At the r²SCAN+rVV10 level, a (001) slab of monoclinic Nb₇Se₁₂ in C2/m (3 Se termination above 3 Nb, 3 Se and Nb) shows a change in distance of the outermost Se atoms from the slab midplane on relaxation of 0.00 Å.

At the r2SCAN level, a (121) slab of tetragonal Ga₃Ti₂ in P4/m (Ga3Ti2 termination above Ga3Ti2) shows a change in distance of the outermost Ti atoms from the slab midplane on relaxation of -0.13 Å.

At the r2SCAN level, a (100) slab of full-Heusler InMnCu₂ (a half-occupied layer of Cu termination above MnIn) shows a change in distance of the outermost Cu atoms from the slab midplane on relaxation of -0.33 Å.

At the r2SCAN level, a (10-1) slab of triclinic NaPTeO₅ in P-1 (Na termination above O) shows a change in distance of the outermost Na atoms from the slab midplane on relaxation of -0.41 Å.

At the r2SCAN level, a (10-10) slab of hexagonal PbAgEr in P-62m (a half-occupied layer of PbAgEr termination above Ag) shows a change in distance of the outermost Er atoms from the slab midplane on relaxation of -0.24 Å, a change in distance of the outermost Ag atoms from the slab midplane on relaxation of -0.40 Å and a change in distance of the outermost Pb atoms from the slab midplane on relaxation of 0.46 Å.

At the r2SCAN level, a (102) slab of orthorhombic Ga₃ZnTi₄ in Fmmm (Ga3ZnTi4 termination above Ga3ZnTi4) shows a change in distance of the outermost Ga atoms from the slab midplane on relaxation of 0.02 Å, a change in distance of the outermost Ti atoms from the slab midplane on relaxation of -0.02 Å and a change in distance of the outermost Zn atoms from the slab midplane on relaxation of -0.04 Å.

At the r2SCAN level, the (10-11) surface of W2N in P63/mmc (ending in N over W) shows a change in distance of the outermost N atoms from the slab midplane on relaxation of -0.19 Å.

At the r2SCAN level, a (10-11) slab of Chevrel-phase Mo₆LaSe₈ (a half-occupied layer of La termination above Se) shows a change in distance of the outermost La atoms from the slab midplane on relaxation of -1.58 Å.

According to r2SCAN, a (101) slab of tetragonal Co₂PrB₂C in I4/mmm (a half-occupied layer of Pr termination above Co) has a change in distance of the outermost Pr atoms from the slab midplane on relaxation of -0.13 Å.

At the r²SCAN+rVV10 level, the (001) surface of BaGeS3 in P21/c (ending in BaS over S) shows a change in distance of the outermost Ba atoms from the slab midplane on relaxation of -0.47 Å and a change in distance of the outermost S atoms from the slab midplane on relaxation of -0.07 Å.

According to r2SCAN, the (112) surface of La2Pd3ZnSn4 in P-4m2 (ending in PdSn over La2PdZnSn2) has a change in distance of the outermost Sn atoms from the slab midplane on relaxation of -0.03 Å and a change in distance of the outermost Pd atoms from the slab midplane on relaxation of -0.57 Å.

At the r2SCAN level, a (10-10) slab of AlB2-type ZrB₂ in P6/mmm (a half-occupied layer of Zr termination above B) shows a change in distance of the outermost Zr atoms from the slab midplane on relaxation of -0.08 Å.